Task: estimate the HSE06-D3(BJ)//r2SCAN+rVV10 result for the reaction Al* + 3 F* + Hacnac(g) → Al vacancy + AlF2(acnac)(g) + HF(g) (acnac = 4-iminopent-2-en-2-olate) at a top Al atom (originally bonded to 3 O and 3 F) on F-terminated α-Al2O3(0001) (15.3 F/nm²) (A = 1.37 nm² per surface cell) (remark: r2SCAN+rVV10 missed its lab check on which materials etch).
Answer: ΔE_rxn per atom removed (overall reaction) 3.51 eV

Task: estimate the RPBE//r2SCAN+rVV10 result for the etch reaction CuCl2(s) + Hhfac(g) → CuCl(hfac)(g) + HCl(g) of bulk CuCl2 crystal [C2/m] (remark: only r2SCAN+rVV10 has a lab check's verdict).
Answer: ΔE_rxn per atom removed (overall reaction) 0.49 eV

Q: What does HSE06-D3(BJ)//r2SCAN+rVV10 give for the etch reaction NiCl2(s) + Hhfac(g) → NiCl(hfac)(g) + HCl(g) of bulk NiCl2 crystal [R-3m] (remark: only r2SCAN+rVV10 has a lab check's verdict)?
A: The ΔE_rxn per atom removed (overall reaction) is 2.33 eV.

Q: What does RPBE//r2SCAN+rVV10 give for the reaction La* + 3 F* + 2 CH3OH(g) → La vacancy + LaF(OCH3)2(g) + 2 HF(g) at a top La atom (originally bonded to 9 F) on LaF3(0001) slab (A = 1.33 nm² per surface cell) (remark: r2SCAN+rVV10 missed its lab check on which materials etch)?
A: The ΔE_rxn per atom removed (overall reaction) is 4.39 eV.